Computed values

Within r2SCAN+rVV10, Cu2GeSe3(010) covered by Ag(110) (remark: this method failed a lab check: work of separation) is found to have a work of separation of 1.19 J/m².
AlN(11-20) covered by Mo5Si3(101) was studied in r2SCAN+rVV10 (remark: this method failed a lab check: work of separation), where its work of separation equals 2.65 J/m².
Within r2SCAN+rVV10, PbF2(111) covered by SrO2(001) is found to have a work of separation of 0.624 J/m², a shortest distance across of 2.56 Å and an interface dipole of -0.0867 eV.
Cmcm YSi(010) on F-43m TaRuSb(110) was studied in r2SCAN+rVV10 (remark: this method failed a lab check: work of separation), where its work of separation equals 2.29 J/m².
Within r2SCAN+rVV10, NdTe(100) covered by YGe3(010) is found to have a work of separation of 1.61 J/m², a shortest distance across of 2.95 Å and a contact potential of 1.73 eV.
Pmmn CrSBr(001) on Fd-3m Si(100) was studied in r2SCAN+rVV10, where its work of separation equals 0.267 J/m², its shortest distance across equals 3.27 Å and its interface dipole equals 0.807 eV.
ScS(100) covered by Mo(110) was studied in r2SCAN+rVV10, where its work of separation equals 2.36 J/m², its shortest distance across equals 2.59 Å and its contact potential equals 2.06 eV.
Within r2SCAN+rVV10, 4H SiC(0001)A covered by Nb2GaC(0001) (remark: this method failed a lab check: work of separation) is found to have a work of separation of 5.34 J/m².
Within r2SCAN+rVV10, CaO(100) covered by Hf3Te2(001) (remark: this method failed a lab check: work of separation) is found to have a work of separation of 0.364 J/m².
Pm-3m TbZn(110) on Fm-3m K2PtCl6(110) was studied in r2SCAN+rVV10 (remark: this method failed a lab check: work of separation), where its work of separation equals 2.09 J/m².
P63/m LaBr3(10-11) on Fm-3m MgO(100) was studied in r2SCAN+rVV10, where its work of separation equals 0.201 J/m², its shortest distance across equals 3.05 Å and its interface dipole equals 0.0262 eV.
SrCaGe(100) covered by Au(111) was studied in r2SCAN+rVV10 (remark: this method failed a lab check: work of separation), where its work of separation equals 1.87 J/m².
Within r2SCAN+rVV10, Cu2O(110) covered by RuSb2(010) is found to have a work of separation of 1.12 J/m², a shortest distance across of 2.20 Å and an interface dipole of 0.623 eV.
Within r2SCAN+rVV10, the interface between Pt(001) and Sr-terminated SrHfO3(101) (remark: this method failed a lab check: a work of adhesion's change between two substrates) is found to have a work of separation of 1.58 J/m², a work of adhesion (at most twice the metal's surface energy) of 1.58 J/m² and a contact angle of 112 degrees.
Ta3N5(001) covered by MgAl2Se4(0001) was studied in r2SCAN+rVV10, where its work of separation equals 0.396 J/m², its shortest distance across equals 3.00 Å and its interface dipole equals -0.726 eV.
Within r2SCAN+rVV10, Ba2TiO4(001) covered by δ-NbN(100) (remark: this method failed a lab check: work of separation) is found to have a work of separation of 0.849 J/m².